Calculated properties

Calculations on the (10-10) surface of wurtzite ZnO (space group P63mc) (8.4 Å film) with DFT (LDA) (remark: doubtful: it includes the strain energy of another functional's geometry) yield a surface energy σ of 1.25 J m⁻². With DFT (LDA), we obtain for rock-salt MgO (001) (10.5 Å film) a surface energy σ of 1.27 J m⁻². When the (001) surface of MgO (Fm-3m) is measured, the surface energy is 1.15 J/m² ((001) face, extrapolated to 0 K). Calculations on Sb$_3$In$_2$ (10-11) (space group P-3m1) (14.3 Å film) with DFT-PBE yield a surface energy σ of 0.21 J m⁻². With DFT-PBEsol, we obtain for CsRbCl$_2$ (10-10) (space group P-3m1) (4.0 Å film) a surface energy σ of 0.15 J m⁻². Calculations on the (010) surface of orthorhombic MgGeN2 (space group Pna21) (16.6 Å film) with DFT (LDA) (remark: doubtful: it includes the strain energy of another functional's geometry) yield a surface energy σ of 1.96 J m⁻². With DFT-PBE, we obtain for the (10-10) surface plane of cadmoselite (CdSe) (15.2 Å film) a surface energy σ of 0.24 J m⁻². Calculations on IrO$_2$ (001) (space group P4$_2$/mnm) (6.3 Å film) with PET-OMat-S (machine-learned potential) yield a surface energy σ of 2.17 J m⁻². With DFT-PBE, we obtain for the (010) surface of SnGeS2 (space group Cm) (7.9 Å film) a surface energy σ of 0.10 J m⁻².